DFT results

MeNH2 adsorbed on Ir(111), with a quarter layer of O in fcc hollows (2×2), molecular adsorption, coverage 0.98 nm⁻² by RPBE => shortest adsorbate–surface N–Ir distance 2.21 Å